DFT results

the dissociation of adsorbed MoOCl3 into adsorbed MoOCl2 and Cl on CH3-precovered Mo(110) (7.1 CH3 per nm²) (simulation cell of 1.12 nm² in the surface plane) was studied in RPBE//rev-vdW-DF2 (remark: the barrier may be too high, as the path starts above the reactants' lowest state; the saddle has no imaginary mode on a rigid slab; the layer rearranges into a higher form than its reference, and a lower one may exist; an earlier saddle may be higher), where its E_a,app (from the gas-phase reactant) equals 1.19 eV and its coverage-induced shift of the transition-state energy from its clean-surface value, both relative to the gas phase equals 4.20 eV. An O atom (bonded to 4 In at 2.09 to 2.35 Å) in In-Ga-Zn oxide (amorphous, 5:1:6 metal atomic ratio) (pristine structure from quench run 6) was studied in LAK on r2SCAN geometries (remark: such values missed their lab check; a learned potential made the glass), where its ¹⁷O quadrupole coupling constant (C_Q) equals 2.94 MHz. Within r²SCAN, an O vacancy with extra NH, near the a-Al2O3/a-SiO2 interface (at a depth of 0.6 Å in amorphous Al2O3 from interface 1) (remark: one site in one model; not checked against measurements) is found to have a passivation reaction energy (exothermic negative), chemical potentials from N2 and H2 molecules, Fermi level at midgap of amorphous Al2O3 of -2.68 eV and a passivation energy, NH3 in and H2 out, exothermic < 0, Fermi level at amorphous Al2O3 mid-gap of -1.69 eV. a 4-atom Zn cluster on Cu(100) (lowest heaped or upright form) was studied in r2SCAN+rVV10, where its closest Zn···Zn contact within the cluster equals 2.52 angstrom, its shortest bond length to surface Cu equals 2.43 angstrom, its net atomic charge summed over the cluster, Bader method equals 0.38 e, its net spin magnetisation of the cluster by Hirshfeld partitioning equals 0.0 μ_B and its adhesion energy relative to the free cluster frozen in its supported geometry (positive = bound) equals 5.56 eV. an O vacancy with added F near the interface of amorphous HfO2 on amorphous InGaZnO4 (0.0 Å into the amorphous HfO2 from interface 1) was studied in HSE (remark: one site in one model; includes a wider rearrangement of the stack; a lower structure may be missing; not checked against measurements), where its binding energy of F relative to interstitial F at 5.5 Å into the amorphous HfO2, positive for bound, E_F at the a-InGaZnO4 VBM equals 0.87 eV and its E_b (positive if bound) vs. interstitial F 5.5 Å into amorphous HfO2, E_F at mid-gap of amorphous InGaZnO4 equals 0.87 eV. Iron diffusion by exchange with a vacancy in ZrB2 in P6/mmm (on the Zr sublattice, in a pair with one Zr vacancy) was studied in r²SCAN, where its Bader charge of Fe in the lowest-energy configuration equals 0.88 e, its magnetic moment of the iron atom in the minimum-energy configuration equals 3.17 μ_B, its ΔV_rel (ground state) equals -8.4 Å^3, its shortest Fe–B interatomic distance in the most stable configuration equals 2.49 angstrom and its shortest Fe–Zr interatomic distance in the most stable configuration equals 3.13 angstrom. the bond scission step IrF6* → IrF5* + F* on the Al/Ir-terminated (110) facet of IrAl at an initial coverage of 7.8 H* per nm² (simulation cell of 1.02 nm² in the surface plane) was studied in r2SCAN+rVV10//rev-vdW-DF2 (remark: the same calculation in rev-vdW-DF2 missed its lab check on clean surfaces' barriers; the layer rearranges into a higher form than its reference, and a lower one may exist; an adsorbed state may be short-lived), where its E_a from the adsorbed reactant equals 0.01 eV. the reaction SiH2(NH2)-SiH3 + HF in water that cleaves the Si-Si bond (cluster model of Si-rich nitride) (associative pathway, 3 additional explicit waters, etchant concentration 1 mol/L) was studied in PBE0-D3(BJ)/SMD//B3LYP-D4 (remark: this method missed its lab check), where its free energy of the pre-reaction complex with respect to the isolated reactants at 25 °C equals 6.9 kJ mol⁻¹, its free energy of the Si–F bond-forming transition state TS1 relative to the isolated reactants at 25 °C equals 20.1 kJ mol⁻¹, its Gibbs free energy at 25 °C of adduct intermediate Int1 referenced to the infinitely separated reactants equals -35.7 kJ mol⁻¹, its G(INT2, adduct) − G(separated reactants) at 25 °C equals 13.1 kJ mol⁻¹, its Gibbs energy of the third transition state relative to the separated reactants, Si-Si breaks, 25 °C equals 49.5 kJ mol⁻¹ and its Gibbs energy at 25 °C of the third reaction intermediate (bond broken, new group bonded to the center) minus that of the separated reactants equals 35.1 kJ mol⁻¹. Within harmonic transition-state theory on optB88-vdW//rev-vdW-DF2, H loss from cyclic CH(SiH)CHCHCHCH* to cyclic CH(Si)CHCHCHCH* and adsorbed H on Si-terminated Mo5Si3(110) (remark: the same calculation in rev-vdW-DF2 missed its lab check on barriers) is found to have a log₁₀ of the forward rate constant k_f (s⁻¹) at 200 °C of 5.7, a log₁₀ of the forward rate constant k_f (s⁻¹) at 300 °C of 6.9, a log₁₀ of the forward rate constant k_f (s⁻¹) at 400 °C of 7.8 and a log10 k_b (s⁻¹ per site, unit coverages) at 300 °C of 5.4. a 2-atom Ta cluster on monolayer 1T-SnS2 (lowest form found, including any reaction with the surface) was studied in rev-vdW-DF2 (remark: the same calculation in r2SCAN+rVV10 missed its lab check; it reacts with the surface, and a lower structure may well be missing), where its cluster binding energy per atom vs. separated adatoms on the surface (positive = bound) equals 0.72 eV, its energy per atom relative to the bulk metal equals 0.01 eV and its per-atom atomisation energy of the adsorbed cluster into gas-phase atoms, leaving the clean slab equals 8.24 eV. Within rev-vdW-DF2, solid Sm(diglyme)(hfac)3 (molecular crystal, space group P21/c, 4 formula units per primitive cell, an ordered model of a disordered crystal) is found to have a density of 2.024 g cm⁻³ and a unique-axis lattice constant of 15.537 angstrom. Within GGA-PBEsol, Mg_5 cluster on 1L-MoTe2 (lowest-lying isomer found, unreacted with the support) (remark: the same calculation in r2SCAN+rVV10 missed its lab check) is found to have a cluster binding energy per atom vs. separated adatoms on the surface (positive = bound) of 0.46 eV, a detachment energy of one atom to an isolated adatom of 0.72 eV, an energy per atom relative to the bulk metal of 0.87 eV, a per-atom atomisation energy of the adsorbed cluster into gas-phase atoms, leaving the clean slab of 0.85 eV and a splitting energy into 3-atom + 2-atom adsorbed clusters of 0.82 eV. Within BEEF-vdW on rev-vdW-DF2 geometries, an ordered monolayer of the alcohol C10H5F17O (R-OH → RO* + H*, R = 1H,1H,2H,2H-perfluorodecyl, H* on a surface anion) on TiO2(101) (anatase, clean surface) (remark: this kind of calculation missed its lab check; at one density or more, protons moved, so the layer isn't quite the equation's product) is found to have a grafting density σ with minimum energy per molecule (σ = 2.07, 2.58 or 3.45) of 3.45 molecules/nm². ZrO2 + 6.25 at.% Ca + 12.5 at.% Nb (cation basis), orthorhombic Pbca, antipolar (fully relaxed, single Zr26Nb4Ca2O64 SQS) was studied in r2SCAN+rVV10 (remark: not checked against measurements), where its energy above the polar orthorhombic phase (Pca2_1) equals -10.6 meV per formula unit. Within ωB97M-V/C-PCM//B3LYP-D4, the aqueous oxidation of the Si-H bond of Si(OH)-H on an edge of a ten-atom cage cut from silicon and capped with H, as on a (100) face (a cluster model of silicon) by H2O2 with HCl (3 further explicit waters, etchant at 1 mol/L, its parts already together, multistep oxidation) (remark: this method missed its lab check; in ωB97M-V/SMD it lies below a neighboring minimum, so is no barrier from that side) is found to have a G(TS2) − G(separated reactants) for H transfer at 25 °C of 37.4 kJ mol⁻¹. the intermediate in the aqueous oxidation of the Si-P bond of SiH2(OH)-PH2 (a cluster model of phosphorus-doped silicon) by ClO⁻ (3 further explicit waters, etchant at 1 mol/L, multistep oxidation; at this point: adduct) was studied in ωB97M-V/SMD//B3LYP-D4, where its WBI of the Si–P bond to the leaving group equals 0.90, its IAO charge on the central Si atom equals 1.00 e and its IAO charge q(P) of the leaving atom equals -0.23 e. Within r2SCAN on HSE06 geometries, a carbon–hafnium defect pair (C_O–Hf_Zr) in monoclinic ZrO2 in P2_1/c (charge -1, spin 1/2, on the O site with 4 Zr at a mean 2.21 Å, about C1 symmetry, nucleus: Zr with 6 O at 2.06 to 2.33 Å and 1 C at 2.19 Å, 2.19 Å from the atom with the most spin) (remark: this charge is never the stable one; the isotropic part lacks core polarization; in a test radical the isotropic part was over 25% off the all-electron value) is found to have a ⁹¹Zr anisotropic hyperfine coupling constant b (A∥ = a + 2b) of -7.28 MHz. Within BEEF-vdW on rev-vdW-DF2 geometries, an ordered monolayer of the amine C12H27N (R-NH2 → RNH2*, R = dodecyl) on bare RuO2(110) (3.4 molecules per nm², 2 per cell) (remark: not checked against measurements; r2SCAN+rVV10's magnetism here may be an artefact) is found to have a substrate work function before coating of 5.78 eV. An O atom (bonded to Ru; one of 2 alike) of intact adsorbed RuO4 on hydroxylated m-HfO2(-111) with 2.3 terminal OH, 2.3 bridging OH and 2.3 H2O per nm² (areal coverage of 0.76 per square nanometer) was studied in PBEsol ΔSCF on r2SCAN+rVV10 geometries (remark: its lab check passed, but had no case like this; a bond of the surface opens; less sure, as electrons probably drifted into a level that the hole pulls down), where its O 1s core-level binding energy (CLBE, from the surface's pre-adsorption vacuum level, aligned to one measured peak) equals 536.02 eV and its O 1s binding energy shift relative to the substrate peak equals 1.13 eV. A silver interstitial defect (Ag_i) in BiSbTe3 in P2/m (chemically ordered alloy) was studied in r2SCAN+rVV10, where its d_min(Ag–Te), q = +1 equals 2.94 angstrom. An O atom (bonded to 1 In and 3 Zn at 1.98 to 2.14 Å) in amorphous In-Ga-Zn oxide (In:Ga:Zn = 1:3:6) (defect-free, quenched sample 5) was studied in LAK on r2SCAN geometries (remark: such values missed their lab check; a learned potential made the glass), where its ¹⁷O quadrupole coupling constant (C_Q) equals -3.40 MHz. A Zn atom (bonded to 4 O; 2.58 Å from the defect) at interstitial H (charge +1; as a hydroxyl; nearest metals Zn at 2.4 Å, Zn at 2.4 Å, Zn at 2.6 Å, Zn at 2.6 Å and In at 2.6 Å) in In-Zn-O in the amorphous phase (In:Zn at. ratio 1:3) was studied in r²SCAN (remark: not checked against measurements; a learned potential made the glass; without the cell's charged background, about 0.2 eV higher per unit of positive charge; with the core hole its sign may differ), where its ΔE_B(Zn 1s, initial state) with respect to the pristine-film Zn average equals 0.17 eV and its defect-induced initial-state shift in the Zn 1s binding energy of the same atom equals 0.01 eV. Within r2SCAN+rVV10, the reaction Al-O + H2 → Al-H + H-O of one molecule with one Al-O bond in a-Zr2Al2O7 (for cleavage of one typical Al–O bond of length 1.83 Å, Al center bound to 5 O, departing O bound to 2 Al and 1 Zr, angles at O of 105° and 152° to the bond) (remark: a learned potential made the glass; other bonds change too) is found to have a zero-point correction to E_TS, with the free gas and the empty glass as reference of 0.14 eV and a reaction-energy zero-point correction ΔZPE (free gas and pristine glass as reference) of 0.26 eV. the transition state of the gas-phase protolysis Rh(CH2CHCHCH2)Cp + HI → Rh(CH2CHCHCH2)I + CpH (singlet reaction channel) was studied in ωB97X-D3(BJ), where its r_Rh–C (breaking bond) equals 2.20 angstrom, its bond order (Mayer) of the Rh–C bond undergoing cleavage equals 1.89, its r_H–I (breaking bond) equals 2.32 angstrom, its bond order (Mayer) of the H–I bond undergoing cleavage equals 0.34, its forming Rh–I bond length equals 3.88 angstrom and its BO_Mayer(Rh–I) of the forming bond equals 0.07. Al–N bond scission in Al(OH)2(H2O)-NH2, a molecular model of AlN, via acidic hydrolysis with H3O⁺ in water (extra explicit H2O: 3, etchant: 1 mol/L, reaction type: hydrolysis) was studied in ωB97M-V/SMD//B3LYP-D4 (remark: this method missed its lab check; includes the metal's uptake of water; the metal may hold too few waters), where its free energy of the pre-reaction complex with respect to the isolated reactants at 25 °C equals -6.7 kJ mol⁻¹, its TS ΔG relative to infinitely separated reactants, Al-N cleavage and H transfer, 25 °C equals 31.7 kJ mol⁻¹ and its relative free energy of the product complex (PC) at 25 °C, with the sum of the isolated reactants set to zero equals -24.8 kJ mol⁻¹. Al(CH3)2Cl* ⟶ Al(CH3)Cl* + CH3* on Al/Sc-terminated Al3Sc(111) with a prior CH3 areal density of 8.6 per nm² (simulation cell of 1.16 nm² in the surface plane) was studied in rev-vdW-DF2 (remark: this method missed its lab check on clean surfaces' barriers; it binds differently on the clean surface), where its coverage-induced shift of the transition-state energy from its clean-surface value, both relative to the gas phase equals 2.52 eV. Within GGA-PBEsol, an adsorbed Au monomer at a type-B step (triangular microfacet) on Rh(111) is found to have a step-foot site energy referenced to the terrace of -0.712 eV. Within r2SCAN-D4/SMD//B3LYP-D4, the aqueous cleavage of the Si-Si bond of SiH2(NH2)-SiH3 (a cluster model of silicon-rich nitride) by F⁻ (explicit solvation by 3 further H2O, 1 mol dm⁻³ etchant, associative mechanism as an alternative to the lowest route found) (remark: this method missed its lab check; rough, as a constrained structure stands in for a saddle) is found to have a ΔG‡ at 25 °C (maximum rise in G from the reactants or any prior minimum) of 66.3 kJ mol⁻¹. A carbon–fluorine defect pair (C_Si–F_C) in 4H-SiC (4H polytype, charge +2, spin 1/2, on the hexagonal site of Si and the quasi-cubic site of C, about Cs symmetry, nucleus: Si with 4 C at 1.87 to 1.92 Å, 2.69 Å from the atom with the most spin, mean of 2 alike) was studied in HSE (remark: the isotropic part lacks core polarization), where its A_iso(²⁹Si) equals -73.2 MHz and its anisotropic ²⁹Si hyperfine constant b (A∥ = a + 2b) equals -4.46 MHz. An ordered monolayer of the carboxylic acid C13H26O2 (R-COOH → RCOO* + ½ H2, R = dodecyl) on clean Pt(111) single-crystal surface (coverage 5 molecules nm⁻², 1 per surface cell) was studied in r2SCAN+rVV10 on rev-vdW-DF2 geometries (remark: this kind of calculation missed its lab check; such changes were mostly too negative), where its ΔΦ equals -2.19 eV. The band of the torsion of OH bonded to Ta (mixed with the Ta-O stretch of OH bonded to Ta; the higher in wavenumber of 2 such; one mode per cell) at the reacting site before the step Ta-O-H* + HfCl4 → Ta-O-HfCl3* + HCl (earlier: TaCl5 binds at O-H and loses Cl as HCl, then H2O replaces the grafted group's Cl with OH, releasing HCl (four times)) on (101) surface of α-cristobalite SiO2 with 4.9 Q³ silanols/nm² (lateral cell size 1.6 nm²) was studied in r2SCAN+rVV10 (remark: less sure, as it couples to atoms that were held), where its portion of the band attributable to the stated motion equals 52 %. the reactant complex of the gas-phase protolysis Cu(iPr-amd) + HN(CH3)2 → Cu(N(CH3)2) + HiPr-amd (singlet; HiPr-amd: N,N'-diisopropylacetamidine, iPr-amd: N,N'-diisopropylacetamidinate) was studied in ωB97X-D3(BJ), where its H-N bond distance (bond that forms during the reaction) equals 3.93 angstrom and its Mayer bond index of the H-N bond that the reaction creates equals 0.00.